rhombohedral AuCu5Sn6 (space group R-3), (11-20) surface, 7.2 Å film | r2SCAN meta-GGA | electron work function 4.35 eV
tetragonal Fe4Pt (space group I4/m), (110) surface, 9.2 Å film | r2SCAN meta-GGA | electron work function 3.72 eV
Nb3WMo2 (space group Cm), (010) surface, 8.0 Å film | BEEF-vdW | electron work function 4.03 eV
tetragonal Pt5Cu4 (space group I4/mmm), (100) surface, 12.1 Å film | DFT-LDA | electron work function 5.22 eV
tetragonal Sr2NiO3Cl (space group P4/nmm), (100) surface, 5.7 Å film | HSE06 hybrid DFT (remark: doubtful) | electron work function 4.88 eV
Pd3Bi (space group Pmma), (100) surface, 7.0 Å film | DFT (PBEsol) | electron work function 4.71 eV
Ca2AuGa (space group P4/mmm), (110) surface, 7.6 Å film | HSE06 hybrid DFT (remark: doubtful) | electron work function 3.25 eV
hexagonal MgFe2 (space group P63/mmc), (10-10) surface, 12.4 Å film | WC | electron work function 3.56 eV
rhombohedral Zr3VSe8 (space group R-3m), atomically thin sheet, 1 layer | vdW-DF | electron work function 5.77 eV
rhombohedral SnSi3C (space group R3m), (11-20) surface, 7.4 Å film | optPBE-vdW | electron work function 4.70 eV
orthorhombic Rh4Pd (space group Immm), (001) surface, 20.2 Å film | DFT (PBEsol) | electron work function 4.87 eV
WIr5Al4 (space group P4/mmm), (110) surface, 6.2 Å film | rev-vdW-DF2 | electron work function 5.21 eV
V2Pt (space group Fmmm), (001) surface, 5.9 Å film | optB88-vdW | electron work function 4.59 eV
Pt2Cu, (0001) film, about 13 Å thick, with Au for the outermost Pt | DFT-LDA (remark: doubtful) | electron work function 5.38 eV
CaMgGa2Al, thin film exposing the (100) face, about 11 Å thick, with In for the outermost Al | HSE06 hybrid DFT | electron work function 4.03 eV
orthorhombic PuSb2 (space group Cmce), (110) surface, 4.3 Å film | optPBE-vdW | electron work function 4.29 eV
tetragonal SnCdSe2 (space group P4/mmm), (110) surface, 8.7 Å film | r2SCAN meta-GGA | electron work function 4.11 eV
tetragonal Sc2PdAu (space group P4/mmm), (110) surface, 7.0 Å film | HISS | electron work function 3.54 eV
tetragonal HfZrSn (space group P4/nmm), (100) surface, 6.1 Å film | r2SCAN meta-GGA | electron work function 3.95 eV
trigonal In2AlAs3 (space group P-3m1), (10-10) surface, 16.9 Å film | DFT-LDA | electron work function 4.56 eV
trigonal Ta2Nb2CN (space group P3m1), (11-20) surface, 6.2 Å film | HSE06 hybrid DFT | electron work function 3.30 eV
monoclinic PdIn (space group C2/m), (100) surface, 6.6 Å film | HISS | electron work function 4.30 eV
tetragonal HfAlC2 (space group P4/mmm), (110) surface, 6.8 Å film | MGGAC | electron work function 4.58 eV
InBiS2, thin film exposing the (100) face, about 12 Å thick (on the ordered crystal's own axes), with Se for the outermost S | DFT (PBEsol) (remark: doubtful) | electron work function 4.51 eV